Calculated properties

CaCu5 intermetallic [P6/mmm] by r2SCAN → G 43.0 GPa, modulus of elasticity 113 GPa, Poisson's ratio 0.32, crystallographic density Dx 6.72 g/cm^3, incompressibility K 103 GPa, A^U 0.10
cesium rubidium chloride (Cs3RbCl4) [Cmmm] by r2SCAN+rVV10 shifted to the HSE06 gap → E_onset (direct absorption, α = 1/μm) 6.29 eV, calculated absorption onset relative to the band gap 0.10 eV, E_onset (direct absorption, α = 10/μm) 6.81 eV, direct optical absorption coefficient α at λ = 589 nm 0.00 per μm, limiting efficiency of a 0.5-micrometre-thick solar cell based on the direct absorption spectrum 0.0 %
radium indium zirconium oxide (Ra2InZrO6) [Fm-3m] by r2SCAN → size of the spin moment per oxygen atom with spin-orbit interaction included 0.17 μB, total ms (with SOC) 0.99 μB per formula unit
titanium iron carbide (TiFeC) [P-62m] by r2SCAN → ⟨V_Bader⟩(Ti) 8.2 Å^3, ⟨V_Bader⟩(Fe) 10.1 Å^3, ⟨V_Bader⟩(C) 10.4 Å^3
Cr3Ni6Rh2 intermetallic [P-1] by r2SCAN → max. atomic-sphere spin moment ms 2.56 μB
Sr2Ag3AuSn4 intermetallic [P-4m2] by r2SCAN → width of the photon-energy range with hyperbolic dispersion 0.00 eV, average imaginary part of the interband relative permittivity (800–2500 nm) 28
copper platinum telluride (CuPtTe4) [P2/m] by r2SCAN+rVV10 → electron occupation of the 3d subshell per copper atom 9.7, EF-referenced center of mass of the occupied Cu 3d partial DOS -3.33 eV, electron occupation of the 5d subshell per platinum atom 8.8, EF-referenced center of mass of the occupied Pt 5d partial DOS -4.16 eV, electron occupation of the 5s subshell per tellurium atom 1.9, EF-referenced center of mass of the occupied Te 5s partial DOS -11.71 eV
titanium cobalt silicide (Ti2Co3Si) [P63/mmc] by r2SCAN → principal component of the electric field gradient at the titanium site 0.30 ×10²¹ V/m², EFG asymmetry parameter η at the Ti site 0.00, Ti NQCC (absolute value) 1.78 MHz, highest zero-field quadrupole resonance frequency of the Ti nuclei 0.381 MHz, principal component of the electric field gradient at the cobalt site 2.65 ×10²¹ V/m², EFG asymmetry parameter η at the Co site 0.73
CuNiF4 [Pc] by r2SCAN+U → effective mass of electrons 12.00 m₀
calcium magnesium copper phosphide (Ca3Mg2Cu2P4) [P-3m1] by r2SCAN shifted to the HSE06 gap → calculated absorption onset relative to the band gap 1.07 eV, E_onset (direct absorption, α = 10/μm) 2.60 eV, direct optical absorption coefficient α at λ = 589 nm 1.8 per μm, limiting efficiency of a 0.5-micrometre-thick solar cell based on the direct absorption spectrum 8.0 %
pyrochlore dysprosium ruthenate by r2SCAN → largest sphere-integrated spin magnetic moment (4f moments omitted) 1.17 μB
SrHf4S8 [R-3m] by r2SCAN → intraband plasma frequency 2.94 eV, root-mean-square Fermi velocity 5.03 ×10⁵ m/s, ρλ 29.3 ×10⁻¹⁶ Ω m², lowest free-carrier plasma energy 0.94 eV, largest principal plasma frequency 3.54 eV, product of bulk resistivity and mean free path (ρ0λ) along the optimal axis 20.3 ×10⁻¹⁶ Ω m²